Computed values

hexagonal WCoP2 (P63/mmc)
functional: DFT-PBEsol
ratio of the highest to the lowest resistivity by direction: 1.47
phonon-limited resistivity at 300 K along the best direction: 20.11 μΩ cm
resistivity at 300 K of a square wire 8 nm wide: 28.8 μΩ cm

Cu3TeS3Br (R3m)
functional: DFT-HSE06
formation energy: -0.28 eV/atom

tetragonal SrNiSi (P4/nmm)
functional: r2SCAN+rVV10
volume: 23.1 Å³/atom

tetragonal MoI4F2 (I4/mmm)
functional: rev-vdW-DF2
volume: 31.9 Å³/atom

orthorhombic LuSI (Pmmn)
functional: HSE06+D3
volume: 30.7 Å³/atom

RaI2 (Fm-3m)
functional: r2SCAN+rVV10
volume: 49.7 Å³/atom

tetragonal NaCu2S2 (I4/mmm)
functional: DFT-r2SCAN
magnetic moment: 0.00 μB/atom

TlCuTe (Pnma)
functional: DFT-HSE06
calculated band gap: 0.78 eV

BaHg2Tl2 (P4/nmm), wavelength: 532, thickness: 10
functional: PBEsol, from the optical spectrum
plasma energy of the free electrons: 4.68 eV

LuOCl (P4/nmm)
functional: r2SCAN+D4
volume: 15.9 Å³/atom

orthorhombic BiAuSeBr2 (Cmcm)
functional: r2SCAN+D4
volume: 27.6 Å³/atom

ThNiAl (P-62m)
functional: DFT-PBEsol
density: 9.34 g/cm³
states at Fermi level: 0.41 per eV per atom